Simulation summary

crystal  system  method  remark  trap energy ET − EV for the +1/0 transition, referenced to the Si valence band [eV]  E_CBM(Si) − ε(+1/0) [eV]  (+1/0) charge transition level above the VBM of amorphous HfO2 [eV]  depth of the (+1/0) defect level below the conduction band edge of amorphous HfO2 [eV]  (+1/0) charge transition level above the VBM of amorphous SiO2 [eV]  depth of the (+1/0) defect level below the conduction band edge of amorphous SiO2 [eV]
O vacancy near the interface of HfO2/SiO2 on Si(001)  0.1 Å inside the amorphous HfO2 layer from interface 3 (second SiO2/HfO2 boundary), 2 Hf and 1 Si neighbours bonded  HSE06 hybrid DFT  one site in one model; one charge is only metastable; this method missed its lab check  -0.97  2.10  2.24  3.31  2.88  4.59